First-principles data

r2SCAN meta-GGA predicts that MnFe4SiB2 (space group C2/m) has a density of 6.83 g/cm3, an E$_{compound}$ − E$_{competing}$ phases of 10 meV per atom, a cohesive energy E$_c$ of 5.17 eV/atom and an electronic DOS g(E$_F$) of 0.45 per eV per atom.

r2SCAN meta-GGA gives a (114)-oriented Y$_2$Ge$_5$ surface (space group Pmmn, no. 59) a work function of 3.72 eV.